DFT results

When SrCa3Pd4Cu2Ge6 (Cm) is calculated with PET-OMat-S (machine-learned potential), the Voigt–Reuss–Hill shear modulus is 25.98 GPa, the E_VRH is 69.14 GPa, the highest Gamma-point phonon wavenumber of the calculated cell is 243.8 cm⁻¹, the ΔE_mix vs. Amm2 Ca2Pd2CuGe3 and Amm2 Sr2Pd2CuGe3 is 0.455 meV/atom, the polycrystalline Poisson's ratio ν (Hill average) is 0.331 and the polycrystalline longitudinal sound velocity is 4.094 km/s.
When Ta3NbPt5 (Imm2) is calculated with DFT-r2SCAN, the enthalpy of formation is -0.5 eV per atom.
We ran DFT-r2SCAN on a neutral Ti vacancy (next to 3 Cu, 6 Ga and 4 Ti) in Ti3CuGa3 (C2/m) (42-atom supercell, referenced to the pure elements) and found that its E_form is 2.2 eV.
We ran r2SCAN+SOC on a neutral Y vacancy (13-fold site) in Y8CTe4Se3 (R-3m) (32-atom simulation cell) and found that its mean density of states in a window of roughly ±0.4 eV centred on EF is 0.318 states/eV per atom.